DFT results

ωB97M-V//r2SCAN+rVV10 run on a-Si3N4 with 4.3 NH2/nm² and 4.3 NH/nm², acetic acid adsorbed, 1.16 nm² cell (remark: not checked against measurements; one patch of a glass that a learned potential made; the slab has a lower form) finished: energy of molecular adsorption, with negative values meaning bound = -0.95 eV
LAK on r2SCAN geometries run on amorphous In-Ga-Zn oxide (In:Ga:Zn = 4:2:3), Zn atom (bonded to 4 O; 3.13 Å from the defect) at an O vacancy (charge +2; the missing O was bonded to 2 In, 1 Ga and 1 Zn; nearest metals Zn at 2.0 Å, In at 2.2 Å, Ga at 2.3 Å, In at 2.6 Å and Zn at 3.1 Å) (remark: such values missed their lab check; a learned potential made the glass) finished: electric quadrupole interaction constant C_Q(⁶⁷Zn) = -15.8 MHz
rev-vdW-DF2 run on a-SiO2 terminated by OH at an areal density of 4.1 nm⁻², band of the O-H stretch of OH bonded to Si (2 modes per cell) at the reacting site before the step O-H* + SiPh(OMe)3 → O-SiPh(OMe)2* + MeOH, 1.5 nm² cell (remark: such values missed their lab check in r2SCAN+rVV10; one small patch, and a learned potential made the glass) finished: intensity-weighted average harmonic wavenumber = 3716 1/cm
HSE06 hybrid DFT run on sapphire (Al2O3), Ge-H pair (Ge_Al–H_i), charge -1, spin 1/2, about C3 symmetry, nucleus: Ge with 1 H at 1.48 Å and 3 O at 1.95 Å, part of the defect and with the most spin (remark: the isotropic part lacks core polarization) finished: germanium-73 hyperfine tensor eigenvalue closest to zero = -1164 MHz, principal HFCC A(⁷³Ge), intermediate in magnitude = -1164 MHz, germanium-73 hyperfine interaction along the principal axis of strongest coupling = -1214 MHz
ωB97M(2)//PBE0-D3(BJ) run on gas-phase reaction InH3 + NH3 → InH2(NH2) + H2 (remark: not checked against measurements) finished: reaction enthalpy at 298 K = -11.6 kJ mol⁻¹
ωB97M-V//ωB97X-D3(BJ) run on gaseous Hf(SiMe3)(OMe)3, name: trimethoxo(trimethylsilyl)hafnium (remark: not checked against measurements) finished: vertical ionization energy = 7.75 eV, IP_ad = 7.04 eV
transition-state theory on rev-vdW-DF2//r2SCAN+rVV10 run on otherwise H-covered Si(001)-2×1, reaction SnH4(g) → SnH3* + H* (dissociative adsorption; SnH3 goes to the Ge atom and H to the Si atom) at the two atoms of one dimer (bare Si and bare Ge), 2.36 nm² cell (remark: r2SCAN+rVV10 missed its lab check on barriers) finished: log10 of the rate in s⁻¹ per unoccupied site for gas-phase reactant at 1 Torr crossing the barrier at 600 °C = 4.5, log10 of the rate in s⁻¹ per unoccupied site for gas-phase reactant at 1 Torr crossing the barrier at 800 °C = 4.2, log10 of the rate in s⁻¹ per unoccupied site for gas-phase reactant at 1 Torr crossing the barrier at 1000 °C = 4.0, base-10 logarithm of the rate constant (s⁻¹) at 400 °C, with the adsorbed state as the initial state = 11.6, base-10 logarithm of the rate constant (s⁻¹) at 600 °C, with the adsorbed state as the initial state = 11.8, base-10 logarithm of the rate constant (s⁻¹) at 800 °C, with the adsorbed state as the initial state = 11.9
DD-r2SCAN run on monoclinic HfO2 (space group P2_1/c, #14), Nb substitutional on Hf (Nb_Hf), net spin 1 μB at charge 0 and 2 μB at charge -1 (remark: such values missed their lab check) finished: reorganisation energy λ for q = 0, starting at the q = -1 equilibrium geometry = 0.96 eV, dimensionless Huang–Rhys coupling constant S for the defect relaxing in charge state 0 from its charge -1 geometry = 17, ħΩ (charge 0, 0/-1 configuration coordinate) = 52 meV, reorganisation energy λ for q = -1, starting at the q = 0 equilibrium geometry = 0.96 eV, dimensionless Huang–Rhys coupling constant S for the defect relaxing in charge state -1 from its charge 0 geometry = 17, ħΩ (charge -1, 0/-1 configuration coordinate) = 50 meV
HSE06 on r2SCAN geometries run on amorphous InGaZnO4 quenched at 3 K/ps, Ga atom (bonded to 4 O at 1.84 to 1.98 Å), defect-free, quenched sample 7 (remark: such values missed their lab check; a learned potential made the glass) finished: ⁷¹Ga quadrupole coupling C_Q (eQV_zz/h) = 15.9 MHz
scalar-relativistic r2SCAN run on isolated neutral Ne–Cd diatomic system, lowest electronic state found, spin-unrestricted finished: S² expectation value at an internuclear distance of 0.2 Å = 2.02, S² expectation value at an internuclear distance of 0.25 Å = 2.01, S² expectation value at an internuclear distance of 0.3 Å = 2.01, S² expectation value at an internuclear distance of 0.35 Å = 2.01, S² expectation value at an internuclear distance of 0.4 Å = 2.06, S² expectation value at an internuclear distance of 0.45 Å = 2.07
B2GP-PLYP-D3(BJ)//ωB97X-D3(BJ) run on dissociation of GaH2(PH3) into GaH(PH3) and H in the gas phase (remark: not checked against measurements) finished: bond dissociation energy (BDE) at 0 K = 1.88 eV
ωB97M-V//ωB97X-D3(BJ) run on the gas-phase dissociative electron attachment e⁻ + SeH(SiMe3) → Se(SiMe3) + H⁻ (remark: not checked against measurements) finished: minimum energy thermochemically required for the reaction at 0 K = 2.48 eV
r2SCAN+rVV10 run on clean Cu(100) surface after uptake of 23.7 H atoms/nm², reaction H(g) → H(surface), 1.01 nm² cell (remark: this method missed its lab check; a rebuilt layer, which a real surface needn't reach) finished: coverage-averaged reaction energy, 0 → this coverage = -2.39 eV
r2SCAN meta-GGA run on S replacing Al at the coincidence interface of Al3Sc(111) with O-terminated α-quartz SiO2(0001), substituting for Al 1.0 Å from the interface plane, one solute atom per 0.87 nm², matched at 3:4 surface cells, rotated by 30°, SiO2 strained by 1.7% and 1.7% (remark: not checked against measurements; an idealized interface, with no sites tried inside the SiO2; the partner has distorted; a lower structure may exist) finished: segregation energy relative to a substitutional site in bulk Al3Sc (negative = favorable segregation) = -2.11 eV
ωB97M-V/SMD//B3LYP-D4 run on aqueous cleavage of the Si-O bond of Si(CH3)3-OSiH3 (a cluster model of a low-k organosilicate) by acetic acid, 3 further explicit waters, etchant at 1 mol/L, associative path (remark: this method missed its lab check; the change with temperature is unreliable) finished: ΔG‡(80 °C, largest rise from reactants or any earlier minimum) = 126.1 kJ mol⁻¹, log10 of the reaction rate per bond in 1/s from the Eyring equation at 80 °C with 1 M etchant = -5.8
HSE06 on r2SCAN+rVV10 geometries run on zinc blende AlN with Mg on 16.7% of the cation sites and Hf on 16.7% of the cation sites, stress-free, one quasi-random Al32Mg8Hf8N48 cell (remark: not checked against measurements) finished: energy relative to the wurtzite-type (B4) structure = 63.6 meV per formula unit